DFT results

Crystal, Symmetry, Case, Method, Remark, Substitution energy [eV]
ScPt6Zn, P4/mmm, "Cd substituting for Zn, 1 in 4", PBEsol, -, 0.6
rhombohedral K₂ScTlI₆, "R3, rhombohedral", "Se_I (site 2 of 2), 1 in every 24 substituted", LDA, doubtful: it includes the strain energy of another functional's geometry, 2.1
monoclinic Sb₂AsS₂, "C2/m, monoclinic", "Na_Sb (5-fold site), 1 in every 12 substituted", rVV10, -, -0.6
Sc4RuCu2Ga, R-3m, "Sn substituting for Ga, 1 in 4", optB88-vdW, doubtful: it includes the strain energy of another functional's geometry, 0.1